Computed values

1. rhombohedral MoAuGeP3 (space group #160): AFQMC on cohesion (with the RPA's size correction) auxiliary-field QMC cohesive energy E_coh 4.29 eV/atom, fraction of the cohesive energy due to electron correlation 72 %
2. YCuTeS (space group P3m1): AFQMC on cohesion (with the RPA's size correction) auxiliary-field QMC cohesive energy E_coh 4.70 eV/atom, fraction of the cohesive energy due to electron correlation 37 %
3. Li4TeO5 (space group I4/m): AFQMC on cohesion (with the RPA's size correction) auxiliary-field QMC cohesive energy E_coh 4.18 eV/atom, fraction of the cohesive energy due to electron correlation 44 %
4. hexagonal ScInS2 (space group #194): AFQMC on cohesion (with the RPA's size correction) auxiliary-field QMC cohesive energy E_coh 4.67 eV/atom, fraction of the cohesive energy due to electron correlation 39 %
5. monoclinic CaMg2Ga2N4 (space group #8): AFQMC on cohesion (with the RPA's size correction) auxiliary-field QMC cohesive energy E_coh 4.19 eV/atom, fraction of the cohesive energy due to electron correlation 46 %
6. tetragonal NaAsN2 (space group #122): AFQMC on cohesion (with the RPA's size correction) auxiliary-field QMC cohesive energy E_coh 3.59 eV/atom, fraction of the cohesive energy due to electron correlation 62 %
7. AgPF6 (space group Fm-3m): AFQMC on cohesion (with the RPA's size correction) auxiliary-field QMC cohesive energy E_coh 3.82 eV/atom, fraction of the cohesive energy due to electron correlation 34 %
8. orthorhombic BaPbZr2O6 (space group #44): AFQMC on cohesion (with the RPA's size correction) auxiliary-field QMC cohesive energy E_coh 6.59 eV/atom, fraction of the cohesive energy due to electron correlation 36 %
9. monoclinic Zn2PN3 (space group #9): AFQMC on cohesion (with the RPA's size correction) auxiliary-field QMC cohesive energy E_coh 4.00 eV/atom, fraction of the cohesive energy due to electron correlation 52 %
10. tetragonal ScBN2 (space group #122): AFQMC on cohesion (with the RPA's size correction) auxiliary-field QMC cohesive energy E_coh 6.12 eV/atom, fraction of the cohesive energy due to electron correlation 38 %
11. scheelite ZrGeO4: AFQMC on cohesion (with the RPA's size correction) auxiliary-field QMC cohesive energy E_coh 6.39 eV/atom, fraction of the cohesive energy due to electron correlation 36 %
12. orthorhombic NaLiS (space group #62): AFQMC on cohesion (with the RPA's size correction) auxiliary-field QMC cohesive energy E_coh 3.35 eV/atom, fraction of the cohesive energy due to electron correlation 32 %
13. orthorhombic AlSiCN (space group #33): AFQMC on cohesion (with the RPA's size correction) auxiliary-field QMC cohesive energy E_coh 6.05 eV/atom, fraction of the cohesive energy due to electron correlation 33 %
14. tetragonal ZnBe(SeO4)2 (space group #81): AFQMC on cohesion (with the RPA's size correction) auxiliary-field QMC cohesive energy E_coh 3.92 eV/atom, fraction of the cohesive energy due to electron correlation 51 %
15. Na2BaSiO4 (space group I-42m): AFQMC on cohesion (with the RPA's size correction) auxiliary-field QMC cohesive energy E_coh 5.19 eV/atom, fraction of the cohesive energy due to electron correlation 33 %
16. Li5InO4 (space group Pmmn): AFQMC on cohesion (with the RPA's size correction) auxiliary-field QMC cohesive energy E_coh 4.11 eV/atom, fraction of the cohesive energy due to electron correlation 38 %
17. orthorhombic CaSiN2 (space group #64): AFQMC on cohesion (with the RPA's size correction) auxiliary-field QMC cohesive energy E_coh 5.41 eV/atom, fraction of the cohesive energy due to electron correlation 39 %
18. calcite-type AlBO3: AFQMC on cohesion (with the RPA's size correction) auxiliary-field QMC cohesive energy E_coh 6.60 eV/atom, fraction of the cohesive energy due to electron correlation 28 %
19. orthorhombic Ca2ZrS4 (space group #65): AFQMC on cohesion (with the RPA's size correction) auxiliary-field QMC cohesive energy E_coh 5.28 eV/atom, fraction of the cohesive energy due to electron correlation 30 %
20. rhombohedral LiBe4N3 (space group #166): AFQMC on cohesion (with the RPA's size correction) auxiliary-field QMC cohesive energy E_coh 4.90 eV/atom, fraction of the cohesive energy due to electron correlation 31 %
21. Y2O2(CN2) (space group Immm): AFQMC on cohesion (with the RPA's size correction) auxiliary-field QMC cohesive energy E_coh 6.81 eV/atom, fraction of the cohesive energy due to electron correlation 31 %
22. orthorhombic ZrOSe (space group #62): AFQMC on cohesion (with the RPA's size correction) auxiliary-field QMC cohesive energy E_coh 6.39 eV/atom, fraction of the cohesive energy due to electron correlation 37 %
23. orthorhombic K2ZnSi (space group #63): AFQMC on cohesion (with the RPA's size correction) auxiliary-field QMC cohesive energy E_coh 1.99 eV/atom, fraction of the cohesive energy due to electron correlation 54 %
24. rhombohedral AuGeP (space group #160): AFQMC on cohesion (with the RPA's size correction) auxiliary-field QMC cohesive energy E_coh 3.79 eV/atom, fraction of the cohesive energy due to electron correlation 54 %